DFT results

compound & space group & system & functional & result \\
\hline
Bi2NiCoO6 & P21/c & - & r2SCAN & formation enthalpy -1.2 eV atom⁻¹ \\
Ba4CaMg & P4/mmm, no. 123 & (100) facet, terminated by Ba2Ca over Ba2Mg and, on the other side, terminated by Ba2Mg over Ba2Ca & r2SCAN & mean surface energy γ 0.43 J/m2; mean direction-averaged surface stress (tensile positive) 0.3 N/m \\